Computed values

* the reaction MoO2I2* → MoO2I* + I* on Mo(110) precovered with 3.6 C2H5 per nm², 1.12 nm² cell: harmonic transition-state theory on optB88-vdW//rev-vdW-DF2 (remark: the same calculation in rev-vdW-DF2 missed its lab check on clean surfaces' barriers; the layer rearranges into a higher form than its reference, and a lower one may exist; no saddle, as the path falls straight to the products; may be too fast, as any rise to the separated fragments isn't counted) base-10 logarithm of the forward reaction rate constant in s⁻¹ at 200 °C 11.9, base-10 logarithm of the forward reaction rate constant in s⁻¹ at 300 °C 12.0, base-10 logarithm of the forward reaction rate constant in s⁻¹ at 400 °C 12.1, decadic logarithm of the reactive sticking coefficient at 300 °C in the absence of blocking by the layer 0.0
* reaction Ir(EtCp)(cod)* → Ir(cyclo[CCH2CH2CHCHCH2CH2CH])(EtCp)* + H* on Ir(100), cod: 1,5-cyclooctadiene: harmonic transition-state theory on rev-vdW-DF2 (remark: this method missed its lab check on barriers) base-10 logarithm of the forward reaction rate constant in s⁻¹ at 200 °C 7.8, base-10 logarithm of the forward reaction rate constant in s⁻¹ at 300 °C 8.8, base-10 logarithm of the forward reaction rate constant in s⁻¹ at 400 °C 9.5, log10 of the probability of reaction per surface impingement from the gas at 300 °C 0.0
* dissociation of adsorbed CH<sub>2</sub> into adsorbed CH and H on the Co/Si-terminated CoSi<sub>2</sub>(110) surface: harmonic transition-state theory on optB88-vdW//rev-vdW-DF2 (remark: the same calculation in rev-vdW-DF2 missed its lab check on barriers; a much lower path may exist) base-10 logarithm of the forward reaction rate constant in s⁻¹ at 200 °C 0.6, base-10 logarithm of the forward reaction rate constant in s⁻¹ at 300 °C 2.8, base-10 logarithm of the forward reaction rate constant in s⁻¹ at 400 °C 4.4, log10 of the backward rate constant in site⁻¹ s⁻¹ at 300 °C and unit coverages 6.5
* H loss from adsorbed CH<sub>3</sub>CH(CH<sub>3</sub>)OH to give CH<sub>3</sub>CH(CH<sub>2</sub>)OH* and H* on Ru(0001) after preadsorption of 1.9 C5H5 per nm², 1.59 nm² surface supercell: harmonic transition-state theory on rev-vdW-DF2 (remark: this method missed its lab check on clean surfaces' barriers; may be too fast, as any rise to the separated fragments isn't counted) base-10 logarithm of the forward reaction rate constant in s⁻¹ at 200 °C 6.2, base-10 logarithm of the forward reaction rate constant in s⁻¹ at 300 °C 7.2, base-10 logarithm of the forward reaction rate constant in s⁻¹ at 400 °C 7.9
* dissociation of AlH(CH<sub>3</sub>)<sub>2</sub>* into AlH(CH<sub>3</sub>)* and CH<sub>3</sub>* on the Al-terminated RuAl(100) slab precovered by PF<sub>3</sub> at 1.9 per nm², 1.07 nm² surface supercell: harmonic transition-state theory on rev-vdW-DF2 (remark: this method missed its lab check on clean surfaces' barriers; it may split as it lands) base-10 logarithm of the forward reaction rate constant in s⁻¹ at 200 °C 5.0, base-10 logarithm of the forward reaction rate constant in s⁻¹ at 300 °C 6.5, base-10 logarithm of the forward reaction rate constant in s⁻¹ at 400 °C 7.5
* reaction Al(CH3CH(CH2)CH3)(EtCp)* → Al(EtCp)* + CH3CH(CH2)CH3* on Al-terminated Ni2Al3(10-11): harmonic transition-state theory on rev-vdW-DF2 (remark: this method missed its lab check on barriers; an adsorbate's ring lies on the surface, and has nearly left its metal) base-10 logarithm of the forward reaction rate constant in s⁻¹ at 200 °C 6.6, base-10 logarithm of the forward reaction rate constant in s⁻¹ at 300 °C 7.7, base-10 logarithm of the forward reaction rate constant in s⁻¹ at 400 °C 8.4
* elementary step SiH<sub>3</sub>F* → SiH<sub>3</sub>* + F* on the Si-terminated ZrSi<sub>2</sub>(021) surface, axes c < a < b: harmonic transition-state theory on RPBE//rev-vdW-DF2 (remark: DFT didn't follow the whole path) base-10 logarithm of the forward reaction rate constant in s⁻¹ at 200 °C 4.5, base-10 logarithm of the forward reaction rate constant in s⁻¹ at 300 °C 5.7, base-10 logarithm of the forward reaction rate constant in s⁻¹ at 400 °C 6.6, log10 of the backward rate constant in site⁻¹ s⁻¹ at 300 °C and unit coverages -1.1, log10 of the probability of reaction per surface impingement from the gas at 300 °C -10.3
* the reaction AlCl2* → AlCl* + Cl* on Al/Cu-terminated η2-CuAl(001) (axes b < c < a): harmonic transition-state theory on RPBE//rev-vdW-DF2 base-10 logarithm of the forward reaction rate constant in s⁻¹ at 200 °C 11.0, base-10 logarithm of the forward reaction rate constant in s⁻¹ at 300 °C 11.4, base-10 logarithm of the forward reaction rate constant in s⁻¹ at 400 °C 11.7, log10 of the backward rate constant in site⁻¹ s⁻¹ at 300 °C and unit coverages 10.2
* reaction Ni(dmap)2* → Ni(CH3N(CH3)CH2C(CH3)O)(dmap)* + H* on Al/Ni-terminated NiAl(110) precovered with 4.9 Al(CH3) per nm², 1.64 nm² cell, dmap: 1-dimethylamino-2-propoxide: harmonic transition-state theory on optB88-vdW//rev-vdW-DF2 (remark: the same calculation in rev-vdW-DF2 missed its lab check on clean surfaces' barriers; the layer rearranges into a higher form than its reference, and a lower one may exist; an adsorbed state may be short-lived; the barrier may be too high, as the path starts above the reactants' lowest state) base-10 logarithm of the forward reaction rate constant in s⁻¹ at 200 °C 1.7, base-10 logarithm of the forward reaction rate constant in s⁻¹ at 300 °C 3.9, base-10 logarithm of the forward reaction rate constant in s⁻¹ at 400 °C 5.4
* the reaction Si3H8* → SiH3SiH2* + SiH3* on Si-terminated tetragonal MoSi2(112) precovered with 4.0 N(CH3)2 per nm², 1.24 nm² cell: harmonic transition-state theory on r²SCAN+rVV10//rev-vdW-DF2 (remark: the same calculation in rev-vdW-DF2 missed its lab check on clean surfaces' barriers; only an estimate, as no saddle converged) base-10 logarithm of the forward reaction rate constant in s⁻¹ at 200 °C -6.4, base-10 logarithm of the forward reaction rate constant in s⁻¹ at 300 °C -3.3, base-10 logarithm of the forward reaction rate constant in s⁻¹ at 400 °C -1.1, decadic logarithm of the reactive sticking coefficient at 300 °C in the absence of blocking by the layer -16.4
* dissociation of adsorbed Ti(N(CH<sub>3</sub>)<sub>2</sub>)4 into adsorbed Ti(N(CH<sub>3</sub>)<sub>2</sub>)3 and adsorbed N(CH<sub>3</sub>)<sub>2</sub> on Ti<sub>5</sub>Si<sub>3</sub>(0001) with Si/Ti termination: harmonic transition-state theory on r²SCAN+rVV10//rev-vdW-DF2 (remark: the same calculation in rev-vdW-DF2 missed its lab check on barriers; run without spin, with rev-vdW-DF2's change with spin added; the program warned about an electronic state) base-10 logarithm of the forward reaction rate constant in s⁻¹ at 200 °C 4.7, base-10 logarithm of the forward reaction rate constant in s⁻¹ at 300 °C 5.9, base-10 logarithm of the forward reaction rate constant in s⁻¹ at 400 °C 6.8, log10 of the backward rate constant in site⁻¹ s⁻¹ at 300 °C and unit coverages -5.2, log10 of the probability of reaction per surface impingement from the gas at 300 °C 0.0
* surface reaction Rh(CH<sub>2</sub>CHCH<sub>2</sub>)* + O* = Rh* + CH<sub>2</sub>CH(CH<sub>2</sub>)O* on the (100) facet of Rh: harmonic transition-state theory on r²SCAN+rVV10//rev-vdW-DF2 (remark: the same calculation in rev-vdW-DF2 missed its lab check on barriers; the saddle is only one stage's, and another may be higher; DFT didn't follow the whole path) log10 of the forward rate constant in s⁻¹ at 200 °C, per site at unit coverages -7.7, log10 of the forward rate constant in s⁻¹ at 300 °C, per site at unit coverages -4.5, log10 of the forward rate constant in s⁻¹ at 400 °C, per site at unit coverages -2.2, log10 of the backward rate constant in site⁻¹ s⁻¹ at 300 °C and unit coverages 2.7
* the reaction Ni(CH2CHCH2)2* → Ni(CH2CHCH2)* + CH2CHCH2* on Ni/Si-terminated NiSi(111) precovered with 7.8 Ni per nm², 1.16 nm² cell: harmonic transition-state theory on rev-vdW-DF2 (remark: this method missed its lab check on clean surfaces' barriers; an adsorbed state may be short-lived; the barrier may be far too high, as the path may not begin at the reactant's lowest pose; may be too fast, as any rise to the separated fragments isn't counted) base-10 logarithm of the forward reaction rate constant in s⁻¹ at 200 °C 8.7, base-10 logarithm of the forward reaction rate constant in s⁻¹ at 300 °C 9.4, base-10 logarithm of the forward reaction rate constant in s⁻¹ at 400 °C 9.9
* reaction Hf(cyclo[CCHCHCHCH])(CH3)2(Cp)* → Hf(CH3)2(Cp)* + cyclo[CCHCHCHCH]* on Hf/N-terminated HfN(100): harmonic transition-state theory on RPBE//rev-vdW-DF2 (remark: a much lower path may exist) base-10 logarithm of the forward reaction rate constant in s⁻¹ at 200 °C -7.6, base-10 logarithm of the forward reaction rate constant in s⁻¹ at 300 °C -4.0, base-10 logarithm of the forward reaction rate constant in s⁻¹ at 400 °C -1.5, log10 of the backward rate constant in site⁻¹ s⁻¹ at 300 °C and unit coverages -4.7
* the reaction Al(CH3CH(CH2)CH3)2* + CuI* → Al(CH3CH(CH2)CH3)2I* + Cu* on Al/Cu-terminated θ-CuAl2(101): harmonic transition-state theory on RPBE//rev-vdW-DF2 (remark: only an estimate, as no saddle converged) log10 of the forward rate constant in s⁻¹ at 200 °C, per site at unit coverages 7.2, log10 of the forward rate constant in s⁻¹ at 300 °C, per site at unit coverages 7.9, log10 of the forward rate constant in s⁻¹ at 400 °C, per site at unit coverages 8.4, log10 of the backward rate constant in site⁻¹ s⁻¹ at 300 °C and unit coverages 9.3
* the reaction Ni(CH3)Cl* + H* → NiCl* + CH4* on Ni(111): harmonic transition-state theory on r²SCAN+rVV10//rev-vdW-DF2 (remark: the same calculation in rev-vdW-DF2 missed its lab check on barriers; the saddle is only one stage's, and another may be higher; DFT didn't follow the whole path) log10 of the forward rate constant in s⁻¹ at 200 °C, per site at unit coverages 7.0, log10 of the forward rate constant in s⁻¹ at 300 °C, per site at unit coverages 8.2, log10 of the forward rate constant in s⁻¹ at 400 °C, per site at unit coverages 9.0, log10 of the backward rate constant in site⁻¹ s⁻¹ at 300 °C and unit coverages 8.9
* the reaction TiCl4* → TiCl3* + Cl* on Si-terminated C54-TiSi2(111) precovered with 8.8 CH3 per nm², 1.36 nm² cell: harmonic transition-state theory on r²SCAN+rVV10//rev-vdW-DF2 (remark: the same calculation in rev-vdW-DF2 missed its lab check on clean surfaces' barriers; the surface itself rearranges; an adsorbed state may be short-lived; may include a further rebuilding of the surface; may be too fast, as any rise to the separated fragments isn't counted) base-10 logarithm of the forward reaction rate constant in s⁻¹ at 200 °C -3.0, base-10 logarithm of the forward reaction rate constant in s⁻¹ at 300 °C -0.3, base-10 logarithm of the forward reaction rate constant in s⁻¹ at 400 °C 1.5